crystal; system; theory; remark; result
alpha-cristobalite SiO2 (101) surface, single silanol coverage 4.9 /nm²; "reaction O-TaCl4* + Si2H6 → O-TaHCl3* + SiH2(SiH3)Cl (ligand swap with a co-reactant; following O-H* + TaCl5 → O-TaCl4* + HCl; the grafted Ta is bonded to one O and one OH of the surface), 1.63 nm² surface cell"; transition-state theory on ωB97M-V//r2SCAN+rVV10; not checked against measurements; "log10 of the rate constant of crossing the barrier in s⁻¹ (from the adsorbed state, 300 °C) 2.0; log10 of the rate constant of crossing the barrier in s⁻¹ (from the adsorbed state, 400 °C) 3.5"
otherwise H-covered Si(001)-2×1, strained by +3.0% in its plane; reaction Cl* + H* → HCl(g) (recombinative desorption) with one atom from each of two neighbouring top atoms that aren't dimerised (SiH-Cl and SiH-H), 2.51 nm² cell; transition-state theory on ωB97M-V//r2SCAN+rVV10 with a CCSD(T) cluster correction; "r2SCAN+rVV10 missed its lab check on barriers; a lower path may exist"; "log10 of the rate constant of crossing the barrier in s⁻¹ (400 °C) -4.8; log10 of the rate constant of crossing the barrier in s⁻¹ (600 °C) -0.8; log10 of the rate constant of crossing the barrier in s⁻¹ (800 °C) 1.8; log10 of the rate constant of crossing the barrier in s⁻¹ (1000 °C) 3.6"